| formula | functional | d(C–H) at the transition state for the bond being cleaved [Å] | imaginary frequency of the transition state (magnitude, rigid slab) [cm⁻¹] | Bader charge on the adsorbate in the transition state (net) [e] | ZPE correction to the forward barrier [eV] |
|---|---|---|---|---|---|
| bond scission of adsorbed CHCHCCH that gives CHCCHC* and H* on ruthenium (10-11) | rev-vdW-DF2 | 1.65 | 789 | -1.02 | -0.13 |